{"formula": "In2Te2S3", "sg": "C2/m", "xc": "PET-MAD-S 1.6+D3(BJ) (machine-learned potential)", "remark": "doubtful: the cell and its end members may not have kept one structure", "mixing enthalpy with respect to C2/m In2Te5 and C2/m In2S5 [meV/atom]": -17.72}
{"formula": "CaPbTi2O6", "sg": "P4mm", "case": "neutral Pb on the Ca site, 40-atom supercell", "xc": "HSE06", "calculated largest E_g near the Fermi energy [eV]": 3.273, "calculated gap between the highest occupied and lowest unoccupied levels [eV]": 3.273}
{"formula": "cubic perovskite BaMoO3", "sg": "Pm-3m", "xc": "PET-OMat-S (machine-learned potential)", "volume per atom [A^3/atom]": 14}
{"formula": "CaF2", "sg": "Fm-3m", "case": "Nb substituting for Ca, 1-in-8 replacement", "xc": "r2SCAN+rVV10", "total spin magnetic moment of the cell [μ_B]": 1, "maximum spin magnetic moment on a single atom [μ_B]": 0.691}
{"formula": "Ti3InN", "sg": "C2/m", "case": "Si substituting for In, 1-in-6 replacement", "xc": "HSE06", "remark": "doubtful: it includes the strain energy of another functional's geometry", "ΔE_sub [eV]": -0.8}
{"formula": "LaSe2", "sg": "Immm", "case": "(100) surface, 4.3 Å thick film", "xc": "SCAN", "remark": "doubtful: it includes the strain energy of another functional's geometry", "surface formation energy [J/m2]": 0.6}
{"formula": "SnGeSi4", "sg": "P3m1", "case": "Ga substituting for Sn (next to 1 Ge and 3 Si), 1 in 6", "xc": "r2SCAN", "cell parameter a [Å]": 3.972, "cell parameter along the c axis [Å]": 19.69, "doped-site bond distance d_avg, averaged over the 4 nearest neighbours [Å]": 2.388, "lattice volume change on a per-atom basis [%]": -1.532}
{"formula": "ordered Pt2AgSe0.5S2.5", "sg": "Cm", "xc": "WC", "remark": "doubtful: it includes the strain energy of another functional's geometry", "mixing enthalpy with respect to P-3m1 Pt2AgSe3 and P-3m1 Pt2AgS3 [meV/atom]": 3.325}
{"formula": "SrRuAlO6", "sg": "P312", "case": "neutral vacancy on the O sublattice, 27-atom supercell", "xc": "r2SCAN", "total spin magnetic moment of the cell [μ_B]": 5, "maximum spin magnetic moment on a single atom [μ_B]": 0.948}
{"formula": "IrPtSi", "sg": "P4/nmm", "xc": "r2SCAN", "density of electronic states g(E) within roughly 0.4 eV on either side of the Fermi level [states/eV per atom]": 0.443}
{"formula": "Ge2Sb4S3Te5", "sg": "Cm", "case": "Br substituting for S (site 1 of 3), 1 in 9", "xc": "HSE06", "remark": "doubtful: it includes the strain energy of another functional's geometry", "ΔE_sub [eV]": 0.3}
{"formula": "Ti2Pd", "case": "(101) slab, thickness ≈ 12 Å", "xc": "r2SCAN", "density of electronic states g(E) within roughly 0.2 eV on either side of the Fermi level [states/eV per atom]": 0.901}
{"formula": "FeCo4", "sg": "R-3m", "case": "(0001) surface, 8.0 Å film", "xc": "PBEsol", "surface formation energy [J/m2]": 2.9}
{"formula": "Ba2La2ZnW2O12", "sg": "R-3", "case": "Nb substituting for W, 1-in-4 replacement", "xc": "PBEsol", "ΔE_sub [eV]": 0.6}
{"formula": "ScZr2Co", "sg": "Pnma", "case": "(100) surface, 15.4 Å thick film", "xc": "BEEF-vdW", "work function Φ [eV]": 3.7}
{"formula": "AlNbO4", "sg": "P2_12_12", "xc": "GW (G0W0@r2SCAN)", "calculated energy band gap [eV]": 4.0}